Calculated properties

Within PBE, orthorhombic TiPtSi2 in Pmn21, orthorhombic (biaxially strained by -2% in the (100) plane) is found to have a lattice constant a of 4.138 Å, a lattice constant b of 5.544 Å, a lattice constant c of 5.008 Å, a density of 8.648 g/cm³, a mean distance to the nearest neighbour of 2.537 Å and a shortest distance from Ti to its first shell of neighbours of 2.569 Å.